First-principles data

r2SCAN+rVV10 run on HCl/anatase-TiO2(001) (coverage 7.0 nm⁻², clean starting surface), 1.28 nm² surface cell (remark: a rebuilt layer, which a real surface needn't reach; from a provisional projection; the starting surface has a lower form) finished: ICOHP before modification, averaged over the intact back bonds between Ti and lifted surface O bound to 2 added H = -7.91 eV, average ICOHP of the intact O–Ti back bonds after modification for a lifted surface O atom bonded to 2 added H = -3.01 eV